Simulation summary

Ti2Ni12P7 in P-6; DFT (r2SCAN); unscreened Drude plasma energy: 1.36 eV; minimum principal-axis bare plasma energy ħω_p,min: 1.18 eV; lowest-energy plasmon: 20.81 eV; solar absorptivity of the opaque material: 45 %; T_vis of a 10 nm film: 28 %; width of the photon-energy range with hyperbolic dispersion: 0.00 eV
orthorhombic AlAuPd in Cmcm; DFT (r2SCAN); unscreened Drude plasma energy: 7.57 eV; minimum principal-axis bare plasma energy ħω_p,min: 6.79 eV; lowest-energy plasmon: 16.62 eV; Q_LSP (−ε′/ε″) at 633 nm: 1.9; solar absorptivity of the opaque material: 27 %; T_vis of a 10 nm film: 52 %
orthorhombic GeIr2Y6 in Immm; DFT (r2SCAN); unscreened Drude plasma energy: 1.82 eV; minimum principal-axis bare plasma energy ħω_p,min: 1.66 eV; lowest-energy plasmon: 13.46 eV; solar absorptivity of the opaque material: 46 %; T_vis of a 10 nm film: 25 %; width of the photon-energy range with hyperbolic dispersion: 0.00 eV
ScZrGe2 in P2/c; DFT (r2SCAN); unscreened Drude plasma energy: 2.16 eV; minimum principal-axis bare plasma energy ħω_p,min: 2.06 eV; lowest-energy plasmon: 16.98 eV; solar absorptivity of the opaque material: 48 %; T_vis of a 10 nm film: 26 %; width of the photon-energy range with hyperbolic dispersion: 0.00 eV
tetragonal Al8Au4GeLa in I4/mmm; DFT (r2SCAN); unscreened Drude plasma energy: 4.30 eV; minimum principal-axis bare plasma energy ħω_p,min: 3.20 eV; lowest-energy plasmon: 15.13 eV; solar absorptivity of the opaque material: 42 %; T_vis of a 10 nm film: 30 %; width of the photon-energy range with hyperbolic dispersion: 0.00 eV
rhombohedral CaIn4Y3 in R-3m; DFT (r2SCAN); unscreened Drude plasma energy: 3.60 eV; lowest-energy plasmon: 12.18 eV; Q_LSP (−ε′/ε″) at 633 nm: 0.01; solar absorptivity of the opaque material: 40 %; T_vis of a 10 nm film: 17 %; width of the photon-energy range with hyperbolic dispersion: 0.00 eV
tetragonal Ge4Ir3MgY2 in P-4m2; DFT (r2SCAN); unscreened Drude plasma energy: 4.30 eV; minimum principal-axis bare plasma energy ħω_p,min: 2.62 eV; lowest-energy plasmon: 17.79 eV; Q_LSP (−ε′/ε″) at 633 nm: 0.33; solar absorptivity of the opaque material: 42 %; T_vis of a 10 nm film: 40 %
monoclinic AgIn2Y2 in C2/m; DFT (r2SCAN); unscreened Drude plasma energy: 2.82 eV; minimum principal-axis bare plasma energy ħω_p,min: 2.20 eV; lowest-energy plasmon: 11.95 eV; Q_LSP (−ε′/ε″) at 633 nm: 0.21; solar absorptivity of the opaque material: 46 %; T_vis of a 10 nm film: 40 %
BaAgZn2 in Cmcm; DFT (r2SCAN); unscreened Drude plasma energy: 4.13 eV; minimum principal-axis bare plasma energy ħω_p,min: 2.83 eV; lowest-energy plasmon: 7.92 eV; Q_LSP (−ε′/ε″) at 633 nm: 0.51; solar absorptivity of the opaque material: 36 %; T_vis of a 10 nm film: 33 %
tetragonal N4Sc4Ti in I4/m; DFT (r2SCAN); unscreened Drude plasma energy: 3.13 eV; minimum principal-axis bare plasma energy ħω_p,min: 2.28 eV; lowest-energy plasmon: 13.79 eV; solar absorptivity of the opaque material: 55 %; T_vis of a 10 nm film: 61 %; width of the photon-energy range with hyperbolic dispersion: 0.00 eV
rhombohedral Au6GaSr in R-3m; DFT (r2SCAN); unscreened Drude plasma energy: 4.21 eV; minimum principal-axis bare plasma energy ħω_p,min: 2.06 eV; lowest-energy plasmon: 9.63 eV; Q_LSP (−ε′/ε″) at 633 nm: 0.46; solar absorptivity of the opaque material: 36 %; T_vis of a 10 nm film: 26 %
MnFe2AuN in P4/mmm; DFT (r2SCAN); unscreened Drude plasma energy: 3.15 eV; minimum principal-axis bare plasma energy ħω_p,min: 3.09 eV; lowest-energy plasmon: 21.20 eV; solar absorptivity of the opaque material: 49 %; T_vis of a 10 nm film: 27 %; width of the photon-energy range with hyperbolic dispersion: 0.00 eV
orthorhombic CuNa2Se2 in Cmc2_1; DFT (r2SCAN); unscreened Drude plasma energy: 2.15 eV; minimum principal-axis bare plasma energy ħω_p,min: 1.21 eV; lowest-energy plasmon: 1.71 eV; width of the transparent region above the plasmon frequency: 0.12 eV; solar absorptivity of the opaque material: 70 %; T_vis of a 10 nm film: 81 %
cubic AlPtSn in F-43m; DFT (r2SCAN); unscreened Drude plasma energy: 7.21 eV; lowest-energy plasmon: 15.62 eV; Q_LSP (−ε′/ε″) at 633 nm: 0.62; solar absorptivity of the opaque material: 35 %; T_vis of a 10 nm film: 59 %; average interband ε₂ between 800 and 2500 nm: 8.9
CaCu5-type Ni5Y; DFT (r2SCAN); unscreened Drude plasma energy: 4.41 eV; minimum principal-axis bare plasma energy ħω_p,min: 4.18 eV; lowest-energy plasmon: 8.09 eV; Q_LSP (−ε′/ε″) at 633 nm: 0.30; solar absorptivity of the opaque material: 35 %; T_vis of a 10 nm film: 22 %
tetragonal Al3LaPd in I4mm; DFT (r2SCAN); unscreened Drude plasma energy: 4.45 eV; minimum principal-axis bare plasma energy ħω_p,min: 4.05 eV; lowest-energy plasmon: 13.20 eV; Q_LSP (−ε′/ε″) at 633 nm: 0.36; solar absorptivity of the opaque material: 40 %; T_vis of a 10 nm film: 27 %
tetragonal CuZn4Zr5 in P4/mmm; DFT (r2SCAN); unscreened Drude plasma energy: 2.54 eV; minimum principal-axis bare plasma energy ħω_p,min: 2.10 eV; lowest-energy plasmon: 15.09 eV; solar absorptivity of the opaque material: 45 %; T_vis of a 10 nm film: 20 %; width of the photon-energy range with hyperbolic dispersion: 0.00 eV
monoclinic N3Zr4 in C2/m; DFT (r2SCAN); unscreened Drude plasma energy: 3.68 eV; minimum principal-axis bare plasma energy ħω_p,min: 3.27 eV; lowest-energy plasmon: 14.59 eV; Q_LSP (−ε′/ε″) at 633 nm: 0.01; solar absorptivity of the opaque material: 49 %; T_vis of a 10 nm film: 31 %
Sr3CaCu in Pm-3m; DFT (r2SCAN); unscreened Drude plasma energy: 3.42 eV; lowest-energy plasmon: 4.56 eV; width of the transparent region above the plasmon frequency: 0.00 eV; Q_LSP (−ε′/ε″) at 633 nm: 1.7; solar absorptivity of the opaque material: 33 %; T_vis of a 10 nm film: 61 %
orthorhombic GeSeTe in Immm; r2SCAN+rVV10; unscreened Drude plasma energy: 2.30 eV; minimum principal-axis bare plasma energy ħω_p,min: 1.59 eV; lowest-energy plasmon: 1.24 eV; width of the transparent region above the plasmon frequency: 1.04 eV; solar absorptivity of the opaque material: 68 %; T_vis of a 10 nm film: 46 %
monoclinic La4Si2Sn5 in P2/m; DFT (r2SCAN); unscreened Drude plasma energy: 3.08 eV; minimum principal-axis bare plasma energy ħω_p,min: 2.28 eV; lowest-energy plasmon: 13.01 eV; Q_LSP (−ε′/ε″) at 633 nm: 0.14; solar absorptivity of the opaque material: 41 %; T_vis of a 10 nm film: 26 %
tetragonal Sb in I4_1/amd; r2SCAN+rVV10; unscreened Drude plasma energy: 10.27 eV; minimum principal-axis bare plasma energy ħω_p,min: 10.10 eV; lowest-energy plasmon: 15.60 eV; Q_LSP (−ε′/ε″) at 633 nm: 2.4; solar absorptivity of the opaque material: 12 %; T_vis of a 10 nm film: 21 %
hexagonal ordered Sr0.5Ca0.5Cu2Al in P-6m2; DFT (r2SCAN); unscreened Drude plasma energy: 5.89 eV; minimum principal-axis bare plasma energy ħω_p,min: 2.72 eV; lowest-energy plasmon: 3.26 eV; width of the transparent region above the plasmon frequency: 0.00 eV; Q_LSP (−ε′/ε″) at 633 nm: 0.99; solar absorptivity of the opaque material: 31 %
tetragonal CoCrO4 in I4_1md; r2SCAN+U; unscreened Drude plasma energy: 1.58 eV; lowest-energy plasmon: 10.26 eV; solar absorptivity of the opaque material: 67 %; T_vis of a 10 nm film: 71 %; width of the photon-energy range with hyperbolic dispersion: 0.00 eV; average interband ε₂ between 800 and 2500 nm: 15
monoclinic Ba2GeInPt6 in C2/m; DFT (r2SCAN); unscreened Drude plasma energy: 3.00 eV; minimum principal-axis bare plasma energy ħω_p,min: 2.21 eV; lowest-energy plasmon: 11.21 eV; solar absorptivity of the opaque material: 47 %; T_vis of a 10 nm film: 24 %; width of the photon-energy range with hyperbolic dispersion: 0.00 eV
tetragonal AgCrTi2 in P4/mmm; DFT (r2SCAN); unscreened Drude plasma energy: 3.82 eV; minimum principal-axis bare plasma energy ħω_p,min: 3.02 eV; lowest-energy plasmon: 11.23 eV; Q_LSP (−ε′/ε″) at 633 nm: 0.02; solar absorptivity of the opaque material: 43 %; T_vis of a 10 nm film: 21 %
cubic AuMgZnZr in F-43m; DFT (r2SCAN); unscreened Drude plasma energy: 4.90 eV; lowest-energy plasmon: 13.13 eV; interband threshold energy Eib: 0.32 eV; Q_LSP (−ε′/ε″) at 633 nm: 0.10; solar absorptivity of the opaque material: 45 %; T_vis of a 10 nm film: 30 %
orthorhombic AlPtRh2 in Cmmm; DFT (r2SCAN); unscreened Drude plasma energy: 6.86 eV; minimum principal-axis bare plasma energy ħω_p,min: 6.04 eV; Q_LSP (−ε′/ε″) at 633 nm: 0.63; solar absorptivity of the opaque material: 29 %; T_vis of a 10 nm film: 22 %; width of the photon-energy range with hyperbolic dispersion: 0.00 eV
tetragonal CaCu5Sc4 in P4/mmm; DFT (r2SCAN); unscreened Drude plasma energy: 4.49 eV; minimum principal-axis bare plasma energy ħω_p,min: 3.14 eV; lowest-energy plasmon: 12.48 eV; Q_LSP (−ε′/ε″) at 633 nm: 0.51; solar absorptivity of the opaque material: 38 %; T_vis of a 10 nm film: 53 %
tetragonal Al2GaTi2 in P4/m; DFT (r2SCAN); unscreened Drude plasma energy: 3.19 eV; minimum principal-axis bare plasma energy ħω_p,min: 2.84 eV; lowest-energy plasmon: 16.57 eV; solar absorptivity of the opaque material: 44 %; T_vis of a 10 nm film: 25 %; width of the photon-energy range with hyperbolic dispersion: 0.00 eV
trigonal AsN2U2 in P-3m1; DFT (r2SCAN); unscreened Drude plasma energy: 1.22 eV; lowest-energy plasmon: 16.47 eV; solar absorptivity of the opaque material: 59 %; T_vis of a 10 nm film: 28 %; width of the photon-energy range with hyperbolic dispersion: 0.00 eV; average interband ε₂ between 800 and 2500 nm: 13
La2RhIr3Si4 in P-4m2; DFT (r2SCAN); unscreened Drude plasma energy: 3.85 eV; minimum principal-axis bare plasma energy ħω_p,min: 2.01 eV; lowest-energy plasmon: 16.38 eV; Q_LSP (−ε′/ε″) at 633 nm: 0.04; solar absorptivity of the opaque material: 44 %; T_vis of a 10 nm film: 31 %